First-principles data

[Stillinger-Weber (force field)] rhombohedral ordered HgS0.2Se0.4Te0.4 (R3m, rhombohedral): C44 = 15.61 GPa, VRH Poisson's ratio = 0.348, longitudinal sound velocity v_l (polycrystalline) = 2.950 km/s, isotropic aggregate V_S = 1.423 km/s, Debye temperature from elastic constants = 154.0 K